Calculated properties

Calculations on the reaction Sn-O + HBr → Sn-Br + H-O of one molecule with one Sn-O bond in a-SnO$_{2}$ (for cleavage of one 1.93 Å bond selected for a low transition-state energy, where the attacked Sn has 5 O neighbors and the departing O has 2 Sn neighbors, with an Sn–O–Sn angle of 128°) with r²SCAN+rVV10 (remark: this method missed its lab check on reaction energies; a learned potential made the glass; the search is unsure in glasses with a metal; the molecule falls apart with no barrier; the attacked bond doesn't fully break) yield a free energy of reaction (each gas at 1 bar, 25 °C) of 0.96 eV, a free energy of reaction (each gas at 1 bar, 400 °C) of 1.59 eV and a free energy of reaction (each gas at 1 bar, 900 °C) of 2.40 eV.
With r²SCAN+rVV10, we obtain for the reaction Sn-O + H2 → Sn-H + H-O of one molecule with one Sn-O bond in a-ZnSnO$_{3}$ (at one 2.11 Å bond chosen for a low-lying TS, where the attacked Sn has 6 O neighbors and the leaving O has 1 Zn and 2 Sn, at 116° and 133° to the bond) (remark: this method missed its lab check on reaction energies; a learned potential made the glass; other bonds change too; the search is unsure in glasses with a metal; reducing the cations instead may be far more favourable; the molecule falls apart with no barrier; includes a lasting rearrangement of the glass) a free energy of reaction (each gas at 1 bar, 25 °C) of 0.89 eV, a free energy of reaction (each gas at 1 bar, 400 °C) of 1.40 eV and a free energy of reaction (each gas at 1 bar, 900 °C) of 2.09 eV.